Simulation summary

Rh₂CdSi (P4/mmm) by DFT-r2SCAN => formation energy per atom -0.64 eV atom⁻¹
NiSc on amorphous HfSiO4 by DFT-r2SCAN (remark: a learned potential made the glass) => workfunction of the detached gate metal 2.98 eV, ideal work of separation with unrelaxed surfaces 2.36 J m-2
Cd(0001)/BaO-terminated BaSnO₃(001) stack by r2SCAN+rVV10 (remark: this method failed a lab check: a work of adhesion's change between two substrates) => W_sep 0.580 J m-2, work of adhesion (capped at twice the metal surface energy) 0.583 J m-2, contact angle θ 74.4 °
Fm-3m NiSi2(111) on C2/c LaNbO4(110) by r2SCAN+rVV10 => shortest interfacial contact distance 1.68 Å, interfacial dipole 1.85 eV